First-principles data

AlMe2Cl adsorbed on Ge(100)-(2×1), with one OH and one H on each dimer, and every OH on the same side of the row, coverage 0.78 per nm², intact
functional: rev-vdW-DF2//r2SCAN+rVV10
remark: not checked against measurements; counts from the monomer, though the vapour can be largely dimers
binding energy to the surface (negative if bound): -1.76 eV

Si(OEt)4 adsorbed on amorphous Al2O3 with 7.2 F per nm², molecular adsorption, coverage 0.45 nm⁻²
functional: RPBE-D3//r2SCAN+rVV10
remark: not checked against measurements; one small patch, and a learned potential made the glass; the surface is metastable, as it has a lower form
binding energy to the surface (negative if bound): -1.85 eV

SOCl₂ precursor or reactant on an unpassivated monoclinic ZrO₂(1̄11) surface, molecular adsorption, coverage 0.75 nm⁻²
functional: r2SCAN+rVV10
remark: not checked against measurements; at best metastable, as a reacted form is lower in r2SCAN+rVV10
binding energy to the surface (negative if bound): -1.24 eV

CH₂CCHCCH/NiAl(110) with mixed Al/Ni termination
functional: rev-vdW-DF2
remark: this method missed its lab check
ΔE_ads (negative for stable adsorption): -2.97 eV
energy of formation from CH₄(g) and H₂(g): 6.40 eV

nickel acetylacetonate, Ni(acac)2, on clean Cu(111), molecular adsorption, coverage 0.67 nm⁻²
functional: vdW-DF2
remark: the same calculation in r2SCAN+rVV10 missed its lab check
binding energy to the surface (negative if bound): -1.08 eV

ethanethiol (EtSH) on the bare (100) facet of TiN, molecular adsorption, coverage 0.86 nm⁻²
functional: rev-vdW-DF2
remark: the same calculation in r2SCAN+rVV10 missed its lab check
binding energy to the surface (negative if bound): -0.76 eV

Rh(acac)(cod) adsorbed on Rh(111), acac: acetylacetonate, cod: 1,5-cyclooctadiene
functional: optB88-vdW//rev-vdW-DF2
remark: the same calculation in rev-vdW-DF2 missed its lab check
ΔE_ads (negative for stable adsorption): -2.74 eV
formation energy referenced to solid Rh and gas-phase CH₄, H₂O and H₂: 10.59 eV

BF₃ adsorbate on 4H-SiC(0001) with a complete Si–H termination layer, molecular adsorption, coverage 1.02 nm⁻²
functional: rev-vdW-DF2//r2SCAN+rVV10
remark: not checked against measurements
binding energy to the surface (negative if bound): -0.15 eV

Ni(EtCp)2 adsorbed on Ni/Si-terminated NiSi(111)
functional: r2SCAN+rVV10//rev-vdW-DF2
remark: the same calculation in rev-vdW-DF2 missed its lab check
ΔE_ads (negative for stable adsorption): -2.03 eV
formation energy (reference species: Ni(s), CH₄(g), H₂(g)): 14.60 eV

H₂O₂/α-cristobalite SiO₂(101), single-silanol density 4.9 nm⁻², molecular adsorption, coverage 0.61 nm⁻²
functional: ωB97M-V//r2SCAN+rVV10
remark: the same calculation in r2SCAN+rVV10 missed its lab check
binding energy to the surface (negative if bound): -0.67 eV

SiH₃OC(CH₃)(CHC(CH₃)(O)) on the Si-terminated CoSi₂(111) surface
functional: RPBE//rev-vdW-DF2
remark: the same calculation in rev-vdW-DF2 missed its lab check; a lower, chelated state may have been missed
ΔE_ads (negative for stable adsorption): 0.44 eV
formation energy with CH₄(g), H₂O(g), SiH₄(g) and H₂(g) as reference species: 6.65 eV

atomic H adsorbed on bare W(110), coverage 0.88 per nm²
functional: RPA@PBEsol//r2SCAN+rVV10
remark: not checked against measurements
binding energy to the surface (negative if bound): -3.06 eV

H₂ on the bare Y₂O₃(111) surface, bixbyite structure, molecular adsorption, coverage 0.52 nm⁻²
functional: HSE06-D3//r2SCAN+rVV10
binding energy to the surface (negative if bound): -0.19 eV

CO adsorbate on Si(111) with a complete Si–CH₃ termination layer, molecular adsorption, coverage 0.87 nm⁻²
functional: HSE06-D3//r2SCAN+rVV10
remark: not checked against measurements
binding energy to the surface (negative if bound): -0.10 eV

atomic F adsorbed on Ru/Si-terminated CsCl-type RuSi(110)
functional: rev-vdW-DF2
remark: this method missed its lab check
ΔE_ads (negative for stable adsorption): -4.70 eV
energy of formation from HF(g) and H₂(g): -0.81 eV

Mo(C6H6)2 adsorbed on Si-terminated tetragonal MoSi2(112) precovered with 15.7 Si per nm², 1.65 nm² cell
functional: rev-vdW-DF2
remark: this method missed its lab check on clean surfaces; the search may have missed a lower arrangement of the layer; the layer is metastable
ΔE_ads (negative for stable adsorption): -1.09 eV
adsorption energy relative to that on the clean surface (positive = destabilized): -0.02 eV

adsorbed AlCl₃ on a bare β-Ga₂O₃ (010) surface, molecular adsorption, coverage 0.73 nm⁻²
functional: ωB97M-V//r2SCAN+rVV10
remark: not checked against measurements; counts from the monomer, though the vapour can be largely dimers; the surface is metastable, as it has a lower form; at best metastable, as a reacted form is lower in r2SCAN+rVV10
binding energy to the surface (negative if bound): -3.70 eV

SiH₂Cl₂* on hexagonal La₂O₃(0001) hydroxylated to 10.0 OH per nm², molecular adsorption, coverage 0.83 nm⁻²
functional: HSE06-D3//r2SCAN+rVV10
remark: not checked against measurements; partly dissociated, with a bond stretched by over 18%; one of several forms of this termination; the surface is metastable, as it has a lower form; at best metastable, as a reacted form is lower in r2SCAN+rVV10; a bond of the surface opens
binding energy to the surface (negative if bound): -2.31 eV

Al(N(CH₃)₂)Cl₂ adsorbed on Al/Ir-terminated IrAl(110)
functional: optB88-vdW//rev-vdW-DF2
remark: the same calculation in rev-vdW-DF2 missed its lab check
ΔE_ads (negative for stable adsorption): -2.61 eV
E_f [Al(s)/CH₄(g)/NH₃(g)/HCl(g)/H₂(g) references]: -3.45 eV

RuCp2 adsorbed on amorphous Si3N4 with 4.3 NH2 and 4.3 NH per nm², molecular adsorption, coverage 0.86 nm⁻²
functional: rev-vdW-DF2//r2SCAN+rVV10
remark: not checked against measurements; one small patch, and a learned potential made the glass; the surface is metastable, as it has a lower form
binding energy to the surface (negative if bound): -0.67 eV

TiCl4 adsorbed on bare Mo(110), coverage 0.89 per nm², intact
functional: vdW-DF2
remark: the same calculation in r2SCAN+rVV10 missed its lab check; partly dissociated, with a bond stretched by over 18%; at best metastable, as a reacted form is lower in r2SCAN+rVV10
binding energy to the surface (negative if bound): -2.34 eV

H2 adsorbed on Ru(0001) precovered with 2.5 acac per nm², 1.59 nm² cell, acac: acetylacetonate
functional: optB88-vdW//rev-vdW-DF2
remark: the same calculation in rev-vdW-DF2 missed its lab check on clean surfaces
ΔE_ads (negative for stable adsorption): -0.46 eV

EtOH adsorbed on bare MgO(100), molecular adsorption, coverage 0.71 nm⁻²
functional: RPBE-D3//r2SCAN+rVV10
binding energy to the surface (negative if bound): -0.74 eV

Hf(N(CH3)2)4 adsorbed on Hf/N-terminated HfN(100)
functional: optB88-vdW//rev-vdW-DF2
remark: the same calculation in rev-vdW-DF2 missed its lab check; the program warned about an electronic state
ΔE_ads (negative for stable adsorption): -3.47 eV
formation energy referenced to solid Hf and gas-phase CH₄, NH₃ and H₂: 1.90 eV

O₃ on pristine rutile-type TiO₂(110), molecular adsorption, coverage 0.87 nm⁻²
functional: rev-vdW-DF2//r2SCAN+rVV10
remark: the gap nearly closes, so it's sensitive to the cell and method; depends on the slab's thickness
binding energy to the surface (negative if bound): -0.75 eV

TiCl₄ on the unpassivated (101̄0) face of wurtzite ZnO, molecular adsorption, coverage 0.75 nm⁻²
functional: HSE06-D3//r2SCAN+rVV10
remark: not checked against measurements; at best metastable, as a reacted form is lower in r2SCAN+rVV10
binding energy to the surface (negative if bound): -3.50 eV

CoI₂/CoAl(110) with mixed Al/Co termination
functional: rev-vdW-DF2
remark: this method missed its lab check
ΔE_ads (negative for stable adsorption): -4.06 eV
formation energy (reference species: Co(s), HI(g), H₂(g)): -2.98 eV

SiCl₄ on clean NiO(100), molecular adsorption, coverage 0.73 nm⁻²
functional: HSE06-D3//r2SCAN+rVV10
remark: not checked against measurements; no Hubbard U
binding energy to the surface (negative if bound): -1.96 eV

O₃ adsorbed on the Ir(111) surface with 1.9 preadsorbed acetylacetonate ligands per nm², 1.61 nm² cell, acac: acetylacetonate
functional: RPBE//rev-vdW-DF2
remark: the same calculation in rev-vdW-DF2 missed its lab check on clean surfaces; an adsorbed state may be short-lived; it may split as it lands
ΔE_ads (negative for stable adsorption): -1.89 eV

AlHBr2 adsorbed on Al-terminated Al3Ti(110)
functional: r2SCAN+rVV10//rev-vdW-DF2
remark: the same calculation in rev-vdW-DF2 missed its lab check
ΔE_ads (negative for stable adsorption): -2.28 eV
formation energy (reference species: Al(s), HBr(g), H₂(g)): -3.95 eV

AlH(CH3)I adsorbed on Al/Sc-terminated Al3Sc(111)
functional: optB88-vdW//rev-vdW-DF2
remark: the same calculation in rev-vdW-DF2 missed its lab check; some starts fell apart, so it may be short-lived
ΔE_ads (negative for stable adsorption): -1.91 eV
formation energy referenced to solid Al and gas-phase CH₄, HI and H₂: -2.01 eV

H/rutile-GeO₂(110) (clean surface), areal density of adsorbates: 0.93 nm⁻²
functional: RPBE-D3//r2SCAN+rVV10
remark: not checked against measurements; a self-trapped state could be lower; the gap nearly closes, so it's sensitive to the cell and method; depends on the slab's thickness
binding energy to the surface (negative if bound): -2.70 eV
E_ad referenced to 0.5 H₂: -0.42 eV